* Ba2RuFeO6 (space group Fm-3m), +0.75% uniaxial strain along [111]: PET-OMat-S (machine-learned potential) volume 13.3 Å³/atom
* MnPtCu2 (space group P4/mmm): DFT-r2SCAN volume 13.3 Å³/atom
* Bi2 Sb4 Se1 Te8 (space group P3m1, #156): PET-OMat-S+D3(BJ) (machine-learned potential) volume 31.9 Å³/atom
* F5 H1 Hf1 K2 (space group Amm2, #38): optB88-vdW volume 13.3 Å³/atom
* Ga6 N1 P5 (space group P3m1, #156): DFT-PBEsol volume 18.6 Å³/atom
* HfZr2Pt2NiAl3 (space group Imm2): DFT-r2SCAN volume 17.0 Å³/atom
* Be3 Se1 Te5 Zn3 (space group P3m1, #156): DFT-HSE06 volume 24.6 Å³/atom
* Nb7 Ni6 (space group R$\bar{3}$m, #166), uniaxial strain ∥ [1$\bar{1}$00]: -2%: DFT-PBEsol volume 13.9 Å³/atom
* Li4H16As3PC4O12 (space group P1): rVV10 (remark: doubtful: the cell isn't fully relaxed) volume 10.4 Å³/atom
* Al2 Cd5 (space group C2/c, #15): DFT-PBEsol volume 20.0 Å³/atom
* Cu1 Pt1 (space group C2, #5), (100) plane strained biaxially by -1.2%: DFT-r2SCAN volume 13.4 Å³/atom
* PdPt2NiGe2 (space group P3m1), at 3 GPa: DFT (LDA) volume 14.3 Å³/atom